Compound; Space group; Case; Theory; Remark; Result
Cs2Ge2O3; R-3m; -; DFT (PBEsol); -; "elastic constant C13 5.01 GPa; elastic constant C33 30.60 GPa; elastic constant C44 10.60 GPa; Poisson's ratio (Hill average) 0.203; longitudinal speed of sound in a polycrystal 3.477 km/s; transverse speed of sound in a polycrystal 2.122 km/s"
BaSrAlNbO6; F-43m, cubic; -; DFT (PBEsol); -; energy of formation -3.12 eV/atom
ordered In0.5Al0.5P0.5Sb0.5; R3m, rhombohedral; -; PET-OMat-S (machine-learned potential); -; energy of formation -0.17 eV/atom
BaSrNF; R3m; -; GLLB-SC; -; calculated band gap 4.26 eV
CsLiTeBr6; P312, trigonal; -; r2SCAN meta-GGA; -; volume 39.5 Å³/atom
Co5PtCu6; P-62m; -; r2SCAN meta-GGA; -; "density of states within about 0.4 eV of the Fermi level 0.632 states/eV per atom; spin polarisation near the Fermi level -53.42 %; shear modulus (Hill average) 66.98 GPa; Young's modulus (Hill average) 178.8 GPa; highest zone-centre vibration of the computed cell 261.4 cm⁻¹; largest spin moment on one atom 1.994 μB"
ordered Cd0.5Hg0.25Zn0.25S; Amm2, orthorhombic; -; HSE06 hybrid DFT; -; mean electron mass 0.15 m_e
Li2PtO2; Immm; -; rev-vdW-DF2; -; calculated band gap 1.59 eV
Ba2IrCu; R3m; -0.75% biaxial strain in the (0001) plane; DFT (PBEsol); without LO-TO splitting; top optical phonon 205 cm-1
Cs2NaInH6; Fm-3m, cubic; under 1.5 GPa; evGW@r²SCAN; -; calculated smallest direct gap 4.276 eV
Na2PtI6; R-3; -; HSE06+D3(BJ); -; calculated band gap 1.62 eV
VTiSi2C4; P3m1, trigonal; at the lattice parameters of WTiSi2C4; HSE06 hybrid DFT; without LO-TO splitting; top optical phonon 819 cm-1
MoPt3; Pmmn, orthorhombic; -; SevenNet-0 (machine-learned potential); -; energy of formation -0.37 eV/atom
Ti2CGe MAX phase; P63/mmc; +1.5% biaxial strain in the (10-10) plane; r2SCAN meta-GGA; -; volume 13.6 Å³/atom
BaSrCaFeO6; F-43m; -; vdW-DF-cx; -; net moment 0.40 μB/atom
HfTi2N; Cmmm, orthorhombic; -; HSE06 hybrid DFT; -; "transverse speed of sound in a polycrystal 3.701 km/s; elastic Debye temperature 497.4 K"